DFT results

HSE06 on r²SCAN geometries gives an In atom (bonded to 6 O; 3.83 Å from the defect) at an O vacancy (charge +2; the missing O was bonded to 1 In, 1 Ga and 2 Zn; nearest metals In at 2.3 Å, Zn at 2.4 Å, Zn at 2.5 Å, Ga at 2.8 Å and Zn at 3.4 Å) in amorphous InGaZnO4 of low density (5.24 g/cm³) (remark: such values missed their lab check, which had only other elements; a learned potential made the glass) a ¹¹⁵In C_Q of -302 MHz.